Within rigid-ion Morse (force field), orthorhombic BaSrZr₂O₆ (space group Amm2, orthorhombic) ((010) plane strained biaxially by -1.5%) (remark: doubtful) is found to have an energy relative to the unstrained cell of 7.263 meV/atom and a mean in-plane stress, positive in tension of -5.471 GPa.
Within MACE-MPA-0 (machine-learned potential), monoclinic SnHfSiO₆ (space group P2, monoclinic) ((001) plane strained biaxially by -1%) is found to have an energy relative to the unstrained cell of 1.132 meV/atom and a mean in-plane stress, positive in tension of -0.889 GPa.
Within PBE, CdZnIn4O8 (space group F-43m) (-0.75% uniaxial strain along [001]) is found to have an energy relative to the unstrained cell of 0.276 meV/atom and a uniaxial stress, positive in tension of -0.725 GPa.
InScN2 (space group P3m1) (+2% biaxial strain in the (0001) plane, other dimensions held) was studied in PBEsol, where its energy relative to the unstrained cell equals 11.82 meV/atom and its mean in-plane stress, positive in tension equals 6.367 GPa.
Within EAM (force field), Ni2Al5 (space group R-3m) (+0.8% biaxial strain in the (0001) plane) is found to have an energy relative to the unstrained cell of 1.077 meV/atom and a mean in-plane stress, positive in tension of 1.505 GPa.
rhombohedral In₂CTe (space group R3m, rhombohedral) ([0001] axis strained by +1.5%, remaining dimensions unchanged) was studied in SevenNet-l3i5 (machine-learned potential), where its energy relative to the unstrained cell equals 1.231 meV/atom and its uniaxial stress, positive in tension equals 0.990 GPa.
Within PBE, orthorhombic W₂ReO₉ (space group Cmmm, orthorhombic) (ε_[100] = +0.75%, uniaxial) is found to have an energy relative to the unstrained cell of 0.482 meV/atom and a uniaxial stress, positive in tension of 1.654 GPa.
Within SevenNet-l3i5 (machine-learned potential), orthorhombic Hf₂ZrNbO₈ (space group Pmm2, orthorhombic) (ε_[100] = +1.5%, uniaxial) is found to have an energy relative to the unstrained cell of 1.493 meV/atom and a uniaxial stress, positive in tension of 2.796 GPa.
Within GFN1-xTB (tight binding), Ga2AlP3 (space group C222) (-3% biaxial strain in the (010) plane) is found to have an energy relative to the unstrained cell of 14.08 meV/atom and a mean in-plane stress, positive in tension of -3.538 GPa.
rhombohedral PbSnSe₂ (space group R3̄m, rhombohedral) (ε_[112̄0] = +3.6%, uniaxial) was studied in PBEsol, where its energy relative to the unstrained cell equals 6.415 meV/atom and its uniaxial stress, positive in tension equals 2.113 GPa.
orthorhombic YScInN₃ (space group Imm2, orthorhombic) ((001)-plane biaxial strain: -2.4%, cell clamped out of plane) was studied in PET-OMAD-S (machine-learned potential), where its energy relative to the unstrained cell equals 20.39 meV/atom and its mean in-plane stress, positive in tension equals -11.29 GPa.
Within PET-OMat-S (machine-learned potential), tetragonal Be₁₂V (space group I4/mmm, tetragonal) ((001) plane strained biaxially by +1%) is found to have an energy relative to the unstrained cell of 1.668 meV/atom and a mean in-plane stress, positive in tension of 3.181 GPa.
Within PBEsol, monoclinic Ga₆AlAs₆Sb (space group Cm, monoclinic) ((001) plane strained biaxially by -1.6%) (remark: doubtful) is found to have an energy relative to the unstrained cell of 4.939 meV/atom.
Within PBE, TaAl5 (space group R-3c) (+0.75% uniaxial strain along [0001]) (remark: doubtful) is found to have an energy relative to the unstrained cell of 0.782 meV/atom.
monoclinic Ni₄GeSi₃ (space group Pm, monoclinic) (strained +2.4% in shear between [001] and [100]) was studied in PET-OMat-S (machine-learned potential), where its energy relative to the unstrained cell equals 2.674 meV/atom and its shear stress equals 2.837 GPa.
orthorhombic Pb₃CdSn₂Te₆ (space group Amm2, orthorhombic) ((100) plane strained biaxially by -3%) was studied in PBE, where its energy relative to the unstrained cell equals 24.43 meV/atom and its mean in-plane stress, positive in tension equals -4.045 GPa.
trigonal Nb₄S₅Se₃ (space group P3m1, trigonal) ((0001) plane strained biaxially by +3%) was studied in rev-vdW-DF2, where its energy relative to the unstrained cell equals 23.85 meV/atom and its mean in-plane stress, positive in tension equals 5.813 GPa.
Within SevenNet-0+D3(BJ) (machine-learned potential), orthorhombic AgInAsCl (space group I2₁2₁2₁, orthorhombic) ((001)-plane biaxial strain: -1.5%, cell clamped out of plane) (remark: doubtful: it relaxed to a cell whose proportions differ from the given one's by over 8%) is found to have an energy relative to the unstrained cell of 3.929 meV/atom and a mean in-plane stress, positive in tension of -1.585 GPa.
Within SevenNet-0 (machine-learned potential), half-Heusler ScNiBi ((001) plane strained biaxially by -1.6%) is found to have an energy relative to the unstrained cell of 4.622 meV/atom and a mean in-plane stress, positive in tension of -2.336 GPa.
Within r2SCAN, CsCl-type RbBr (space group Pm-3m) (+2.25% uniaxial strain along [110], other dimensions held) is found to have an energy relative to the unstrained cell of 1.450 meV/atom and a uniaxial stress, positive in tension of 0.604 GPa.
hexagonal TiMo₃S₈ (space group P6̄m2, hexagonal) ((0001)-plane biaxial strain: -3%, cell clamped out of plane) was studied in PBE+D3(BJ), where its energy relative to the unstrained cell equals 28.78 meV/atom and its mean in-plane stress, positive in tension equals -9.022 GPa.
tetragonal Cs₂Rb₂Cl₃Br (space group P4mm, tetragonal) ((100) plane strained biaxially by -0.8%) was studied in PET-MAD-S 1.6 (machine-learned potential), where its energy relative to the unstrained cell equals 0.496 meV/atom and its mean in-plane stress, positive in tension equals -0.304 GPa.
An ultrathin sheet of HfSSe (isotropic in-plane strain of +0.5%) was studied in PBEsol, where its energy relative to the unstrained cell equals 0.477 meV/atom and its mean in-plane stress, positive in tension equals 0.458 N/m.
hexagonal SiO₂ (space group P6₂22, hexagonal) (ε_[0001] = +1%, uniaxial) was studied in r2SCAN, where its energy relative to the unstrained cell equals 0.427 meV/atom and its uniaxial stress, positive in tension equals 1.079 GPa.